{"formula": "BaAu2SnS4", "sg": "#23", "xc": "PBEsol+D3", "electron effective mass [m_e]": 0.38}
{"formula": "NaAgTe", "sg": "#194", "xc": "GGA-PBEsol", "remark": "doubtful: the gap is so narrow that the bands may be inverted", "electron effective mass [m_e]": 0.03}
{"formula": "K2Li2PtO4", "sg": "#12", "xc": "r²SCAN", "remark": "doubtful", "electron effective mass [m_e]": 4.70}
{"formula": "CdIn2SnO6", "sg": "#148", "xc": "GGA-PBEsol", "electron effective mass [m_e]": 0.17}
{"formula": "MgPb4S5", "sg": "#160", "xc": "rev-vdW-DF2", "electron effective mass [m_e]": 0.94}
{"formula": "Mg3CdTe3S", "sg": "R3m", "xc": "DFT-LDA", "electron effective mass [m_e]": 0.16}
{"formula": "CaInAlCl4F2", "sg": "#5", "xc": "r2SCAN+rVV10", "electron effective mass [m_e]": 1.31}
{"formula": "FeAlGa", "sg": "#43", "xc": "r²SCAN", "electron effective mass [m_e]": 3.55}
{"formula": "Ba2PbF6", "sg": "Immm", "xc": "optB88-vdW", "electron effective mass [m_e]": 0.96}
{"formula": "CaHgZnS3", "sg": "#156", "xc": "GGA-PBEsol", "electron effective mass [m_e]": 0.12}
{"formula": "SrCdS2O8", "sg": "#164", "xc": "r2SCAN+rVV10", "electron effective mass [m_e]": 0.59}
{"formula": "Cu2ZnSnO4", "sg": "#12", "xc": "r2SCAN+D3(BJ)", "electron effective mass [m_e]": 0.48}
{"formula": "ordered MgGe0.5Si0.5Sb2", "sg": "#82", "xc": "DFT-LDA", "remark": "doubtful", "electron effective mass [m_e]": 0.34}
{"formula": "GaVO4", "sg": "#227", "xc": "r2SCAN+D3(BJ)-ATM", "remark": "doubtful", "electron effective mass [m_e]": 2.23}
{"formula": "Ca4GeTe5", "sg": "I4", "xc": "GGA-PBEsol", "remark": "doubtful", "electron effective mass [m_e]": 0.39}
{"formula": "YSc2In3Se6", "sg": "#12", "xc": "r²SCAN", "remark": "doubtful", "electron effective mass [m_e]": 0.78}
{"formula": "Cs2Pb2O3", "sg": "#166", "xc": "GAM", "electron effective mass [m_e]": 0.28}
{"formula": "ScIn3O6", "sg": "#146", "xc": "r²SCAN", "electron effective mass [m_e]": 0.29}
{"formula": "SrPbSe2", "sg": "#166", "xc": "HSE", "electron effective mass [m_e]": 0.23}
{"formula": "Cs2Na2HgSb2", "sg": "#166", "xc": "r2SCAN+D3(BJ)", "electron effective mass [m_e]": 0.30}
{"formula": "Mg2Cd3HgTe6", "sg": "#156", "xc": "GGA-PBEsol", "electron effective mass [m_e]": 0.06}
{"formula": "Ba2TlIO6", "sg": "R-3", "xc": "r2SCAN+D3(BJ)", "electron effective mass [m_e]": 0.60}
{"formula": "Rb6OTe2", "sg": "P-3m1", "xc": "r2SCAN+D3(BJ)-ATM", "electron effective mass [m_e]": 0.31}
{"formula": "ZnIn3PTe2Se2", "sg": "#1", "xc": "DFT-LDA", "electron effective mass [m_e]": 0.08}